fcc Cu, substitutional Ta impurity, 1 in 27 by DFT-LDA => density of states within about 0.4 eV of the Fermi level 0.440 states/eV per atom
AlGa6PAs6 (space group R3m), neutral Ga vacancy (site 3 of 6), 42-atom cell, from the pure elements by HSE06 hybrid DFT (remark: doubtful: it includes the strain energy of another functional's geometry) => formation energy 4.33 eV
GaSc5Te4 (space group I4/m) by r2SCAN+SOC => density of states within about 0.2 eV of the Fermi level 0.492 states/eV per atom
ZnCa2O3 (space group Cmc2_1), O-site S (4-fold site), 1 in 24 by GW (G0W0@r2SCAN) => calculated widest gap near the Fermi level 3.809 eV, calculated gap between filled and empty levels 3.809 eV
Al5NiHf (space group P4/mmm), neutral Ni self-interstitial, 28-atom cell, from the pure elements by HSE06 hybrid DFT (remark: doubtful: it includes the strain energy of another functional's geometry) => formation energy -0.64 eV
CaMgC3 (space group Pmn21) by AM05 => bulk modulus 73 GPa
PdRhLaP2 (space group P4/nmm), (100) facet, 6.3 Å film by HSE06 hybrid DFT => work function 3.95 eV
beta-Ga2Se3 (space group Cc), Ga-site Nb (site 2 of 2), 1 in 12 by DFT-LDA => net spin moment of the cell 1.993 μB, largest spin moment on one atom 1.083 μB